Q: What does HSE06+D3(BJ) give for the neutral point defect Vac_Te in titanium monotelluride (P4/nmm) (32-atom host supercell)?
A: The near-Fermi-level density of states (DOS, window half-width ≈ 0.4 eV) is 0.529 states/eV per atom.

Task: estimate the r2SCAN+rVV10 result for the point defect Pd_Si in A15 trimolybdenum silicide (1-in-8 replacement).
Answer: near-Fermi-level density of states (DOS, window half-width ≈ 0.4 eV) 0.458 states/eV per atom

Q: What does DFT (r2SCAN) give for Sc3TiN4 (Cmmm)?
A: The near-Fermi-level density of states (DOS, window half-width ≈ 0.4 eV) is 0.192 states/eV per atom.

Q: What does OFR2 give for In4Au3SnBi (P3m1)?
A: The near-Fermi-level density of states (DOS, window half-width ≈ 0.4 eV) is 0.366 states/eV per atom.